Compound & Symmetry & Method & Remark & Result \\
\hline
C12H16N6O2 & C2/c, #15 & r2SCAN+rVV10 & - & electron effective mass at 5° from the c axis 2.5 m0; m_e* at 5° from the (100) plane normal 9.8 m0 \\
Ca4Sb2Te & I-42d & r2SCAN+rVV10 & - & elastic constant C11 88.0 GPa; elastic constant C12 20.8 GPa; elastic constant C13 19.8 GPa; elastic constant C33 84.8 GPa; elastic constant C44 22.5 GPa; elastic constant C66 23.9 GPa \\
Hg2In2ClF & Pmc21, #26 & r2SCAN+rVV10 & - & imaginary part of the interband dielectric function at 0.5 eV 0.71; imaginary part of the interband dielectric function at 0.75 eV 6.2; imaginary part of the interband dielectric function at 1 eV 8.9; imaginary part of the interband dielectric function at 1.25 eV 10; imaginary part of the interband dielectric function at 1.5 eV 12; imaginary part of the interband dielectric function at 2 eV 17 \\
Rb3Pm2DyO6 & C2/m, #12 & r²SCAN & - & hole eff. mass (8° from a) 2.2 m0; b-axis hole effective mass 2.6 m0; hole effective mass at 8° from the normal to the ab plane 4.6 m0 \\
FrKHfO3 & Cmcm, #63 & r²SCAN & - & effective electron mass in the b direction 0.35 m0; electron effective mass m_e* along the a direction 0.42 m0; electron effective mass along [001] 0.44 m0 \\
Ca3Ge & Cmcm, #63 & r²SCAN & - & elastic constant C11 61.6 GPa; elastic constant C12 21.3 GPa; elastic constant C13 17.0 GPa; elastic constant C22 35.5 GPa; elastic constant C23 14.8 GPa; elastic constant C33 58.1 GPa \\
SrAuAl4Ge2 & R-3m & r²SCAN & - & Ge 4p orbital occupancy per atom 3.5; centre of gravity of the occupied Ge 4p states with respect to the Fermi energy -2.54 eV \\
Rh2PtSn4 & R-3m, #166 & r²SCAN & - & imaginary part of the interband dielectric function at 0.5 eV 44; imaginary part of the interband dielectric function at 0.75 eV 49; imaginary part of the interband dielectric function at 1 eV 26; imaginary part of the interband dielectric function at 1.25 eV 19; imaginary part of the interband dielectric function at 1.5 eV 15; imaginary part of the interband dielectric function at 2 eV 12 \\
Ni6Ge2P & P-62m, #189 & r²SCAN & metallic, and in good metals electrons carry most of the heat & bulk-to-shear modulus ratio 2.97; speed of sound (longitudinal) 5.77 km/s; v_t 2.78 km/s; average sound speed v_avg 3.12 km/s; Debye temperature 413 K; theoretical minimum κ_L 1.2 W/(m K) \\
Y2CoPdGe4 & Amm2, #38 & r²SCAN & - & volume-normalized absorption cross section of a small nanosphere in water (400–700 nm) 15 μm²/μm³; volume-normalized absorption cross section of a small nanosphere in water (700–1350 nm) 7.3 μm²/μm³ \\
LaSi5 & C2/m & r²SCAN & - & unscreened Drude plasma energy 1.77 eV; lowest bare plasma energy over all polarisations 1.33 eV; lowest plasmon energy 15.15 eV; α_s (opaque sample) 49 %; luminous transmittance of a 10 nm thick film 22 %; hyperbolic window width 0.00 eV \\
Sc2HfSe4 & C2/m, #12 & r²SCAN & - & ħω_p 1.34 eV; rms band velocity at the Fermi level 2.91 ×10⁵ m/s; ρ_0 × λ 82.1 ×10⁻¹⁶ Ω m²; minimum unscreened plasma frequency 1.25 eV; largest intraband plasma frequency 1.44 eV; product of bulk resistivity and mean free path (ρ_0λ) along the optimal axis 69.4 ×10⁻¹⁶ Ω m² \\